tetragonal PaCu4Si3 [P4/mmm, #123] was studied in DFT-r2SCAN, where its states at the Fermi level equals 0.48 per eV per atom.

Within DFT-r2SCAN, EuIr2Si2 [I4/mmm] is found to have a states at the Fermi level of 0.51 per eV per atom.

Within DFT-r2SCAN, Bi2RhS4 [C2/m] is found to have a states at the Fermi level of 0.18 per eV per atom.

Within DFT-r2SCAN, orthorhombic Sr3Ir2Ge3 [Cmcm, #63] is found to have a states at the Fermi level of 0.49 per eV per atom.

Within DFT-r2SCAN, tetragonal Zr3Ru2Rh [P4/mmm, #123] is found to have a states at the Fermi level of 0.50 per eV per atom.

tetragonal Sc3Se [I-4, #82] was studied in DFT-r2SCAN, where its states at the Fermi level equals 0.86 per eV per atom.

Within DFT-r2SCAN, monoclinic Mn2PdAu2 [C2/m, #12] is found to have a states at the Fermi level of 0.34 per eV per atom.

Within DFT-r2SCAN, La12In3Al [P4/mmm] is found to have a states at the Fermi level of 1.32 per eV per atom.

Ti8C5 [R-3m] was studied in DFT-r2SCAN, where its states at the Fermi level equals 0.34 per eV per atom.

Within DFT-r2SCAN, trigonal Pt2InSe3 [P-3m1, #164] is found to have a states at the Fermi level of 0.23 per eV per atom.

Within DFT-r2SCAN, tetragonal MgNi2Ga2 [P4/mbm, #127] is found to have a states at the Fermi level of 0.29 per eV per atom.

rhombohedral Hf2Ir3Si [R-3m, #166] was studied in DFT-r2SCAN, where its states at the Fermi level equals 0.44 per eV per atom.